r²SCAN gives Mn3NiP2 (Pmc21) a theoretical density of 6.24 g cm⁻³, an E$_{compound}$ − E$_{competing}$ phases of -11 meV per atom, a crystal binding energy relative to isolated atoms of 4.13 eV/atom and a N(E$_F$) of 0.16 per eV per atom.
r²SCAN predicts that WFe$_2$ (P6$_3$/mmc) has a cell volume per atom of 12.9 Å³ per atom.